Simulation summary

- Zn4SnO5 in Immm, no. 71: DFT (PBEsol) ΔHf -1.17 eV/atom
- RhCo3Ni2Pt6 in I4/mmm: MACE-MPA-0 (machine-learned potential) ΔHf -0.08 eV/atom
- PtGa2SrO6 in R-3, no. 148: BEEF-vdW ΔHf -1.76 eV/atom
- BiAgTe2 in R3m, no. 160: DFT (PBEsol) ΔHf 0.05 eV/atom
- Co2P in Fm-3m, no. 225: DFT (LDA) ΔHf -0.64 eV/atom [experimental value: Co2P (Pnma): formation enthalpy = -45 kcal/mol (298 K)]
- Zr2NbSiC4 in P3m1, no. 156: MACE-MPA-0 (machine-learned potential) ΔHf -0.02 eV/atom
- Sr3Ga in P4/mmm: PET-OMat-S (machine-learned potential) ΔHf -0.18 eV/atom
- CaCu2GeSe4 in I-42m, no. 121: PET-OMat-S (machine-learned potential) ΔHf -0.62 eV/atom
- Bi2SeO6 in Ccce, no. 68: MACE-MPA-0 (machine-learned potential) ΔHf -1.20 eV/atom
- Ca3PbO4 in Pm-3m, no. 221: DFT (PBEsol) ΔHf -2.50 eV/atom
- RhNb2Ta3 in P4/mmm, no. 123: MS-PBEl (remark: doubtful: it includes the strain energy of another functional's geometry) ΔHf -0.20 eV/atom
- CsRbNiCl5 in Imm2: DFT (r2SCAN) ΔHf -1.54 eV/atom